A dilute Mg solute in rock-salt ZrC (Fm-3m) was studied in r2SCAN meta-GGA, where its magnesium heat of solution equals 2.67 eV, its dissolution energy of magnesium at saturation equals 2.67 eV and its V(cell with one Mg solute) − V(pristine cell) equals -0.6 Å3.